Calculated properties

With DD-r2SCANH with spin-orbit coupling, we obtain for ZrOS in Pnma an excess of the least direct gap over the band gap by DD-r2SCANH of 0.29 eV.
With PBE0, we obtain for GeF3 in P21 a theoretical band gap of 6.30 eV.
With r2SCAN+rVV10, we obtain for Cs2TeSeS in Cc a change of the mean refractive index with pressure of 130.03 10⁻³ per GPa, a largest stress-optic coefficient of 164.77 per TPa, a largest acousto-optic figure of merit for longitudinal sound of 1464 10⁻¹⁵ s³/kg and a largest Brillouin figure n⁷p²/ρv of 9610 10⁻⁹ m² s/kg.
Calculations on ZnCu4Sc in F-43m with GGA-PBE yield an energy of formation of -0.22 eV/atom.
Calculations on Al3CaSr2 in R-3m with r2SCAN meta-GGA yield a net moment of 0.17 μB/atom.
Calculations on Ba5Zn2Al3Pb in P-6m2 with r2SCAN meta-GGA yield an energy of formation of -0.42 eV/atom.
Calculations on Ag3Cs3As2 in R-3m with r2SCAN+rVV10 yield a largest Brillouin figure n⁷p²/ρv of 1194.6 10⁻⁹ m² s/kg, a change of the mean refractive index with pressure of 46.83 10⁻³ per GPa, a largest stress-optic coefficient of 57.3 per TPa and a largest acousto-optic figure of merit for longitudinal sound of 130.82 10⁻¹⁵ s³/kg.
With r2SCAN meta-GGA, we obtain for lithium metaarsenate in Pnma a density of 5.11 g/cm³, an energy above competing phases of 154 meV/atom and a cohesive energy of 4.16 eV/atom. In experiments on LiAsO3 (C2/c), the density is 3.66 g/cm³ (single crystal, pycnometry).
Calculations on LiRu2B2 in P4/mbm with GGA-PBEsol yield a volume of 9.5 Å³/atom.
Calculations on PbYH2 in P63/mmc with r2SCAN meta-GGA yield a net moment of 0.00 μB/atom.
With r2SCAN+rVV10, we obtain for CdRb2Ge4 in Imm2 a lowest optical vibration at Γ of 35 cm⁻¹ and a highest vibration at Γ, with the longitudinal shift of 270 cm⁻¹.
With r2SCAN meta-GGA, we obtain for ZnGa2SiN4 in I-42m a density-of-states mass of the electrons of 0.26 mₑ, an electron mass in the lightest direction of 0.26 mₑ, an electron mass in the heaviest direction of 0.26 mₑ, an electrons' distance to the next band at their edge of 0.91 eV, a density-of-states mass of the holes of 5.18 mₑ and a hole mass in the lightest direction of 1.47 mₑ.
Calculations on Ca2Rb3Cl7 in I4/mmm with HSE06 hybrid DFT yield a theoretical band gap of 6.33 eV.
Calculations on SnRa3S4 in R3m with r2SCAN+rVV10 yield a net moment of 0.00 μB/atom.
With r2SCAN+rVV10, we obtain for Tl3SbS4 in I-43m a theoretical least direct gap of 1.56 eV.
Calculations on BaZn2Al2 in P4/nmm with r2SCAN, for the best-conducting or the mean polarisation yield an energy of the lowest plasmon for the best-conducting or the mean polarisation of 11.30 eV.
Calculations on lithium scandium oxide in I41/amd with a calculation of effective masses (r2SCAN on HSE06's structure, without spin-orbit coupling) yield a distance from the holes' edge to the other spin's of 0.00 eV.
With HSE06 hybrid DFT, we obtain for Tl2TiF6 in P-3m1 a volume of 17.3 Å³/atom.
Calculations on arsenopyrite-type FeSbS with HSE06 hybrid DFT yield a theoretical band gap of 1.31 eV.
Calculations on MgB8O6 in R-3m with r2SCAN meta-GGA yield a density of 2.53 g/cm³, an energy above competing phases of 260 meV/atom and a cohesive energy of 6.20 eV/atom.
Calculations on AlNaSeS in Pna21 with G₀W₀@r2SCAN, before the exciton yield a theoretical band gap by G0W0, before the exciton of 5.05 eV.
Calculations on PdRb3F5 in Pnma with r2SCAN+rVV10 yield an energy of formation of -2.50 eV/atom.
With HSE06 hybrid DFT, we obtain for MgO2 in P63/mmc an energy of formation of -1.64 eV/atom. As measured, MgO2 (Pa-3) has a formation enthalpy of -148.9 kcal/mol, or -2.152 eV/atom (298 K).
Calculations on Cr3Tl2RbO12 in C2/m with r2SCAN meta-GGA yield a change of the mean refractive index with pressure of 43.08 10⁻³ per GPa and a largest Brillouin figure n⁷p²/ρv of 717.6 10⁻⁹ m² s/kg.